Calculated properties

When the fcc Ir Σ9 (221)[11̄0] symmetrical tilt grain boundary containing Ru (substituting for Ir, 2.25 solute atoms per nm²) is calculated with LAK + Landauer transport (remark: the same calculation in r2SCAN missed its lab check on pure metals' clean boundaries; may not be converged), the excess specific resistance relative to the clean boundary is 0.023 fΩ m², the areal resistance is 0.698 fΩ m², the ⟨R⟩, average electron reflection probability is 57.4 % and the conductance per area from the Landauer formula is 0.8223 ×10¹⁵ S/m².